Calculated properties

With DFT (PBE), we obtain for Ca2ZrSnO6 in P4/mmm (P = 2.5 GPa) a relative volume change of -1.563 %.
Calculations on SnSeTe in P63mc (at 0.5 GPa) with PBE+D3(BJ) yield a relative volume change of -0.971 %.
With DFT (r2SCAN), we obtain for α-germanium telluride (P = 1.5 GPa) a relative volume change of -4.167 %.
With r²SCAN+rVV10, we obtain for GaAl2B3N6 in P3m1 (P = 6 GPa) a relative volume change of -3.222 %.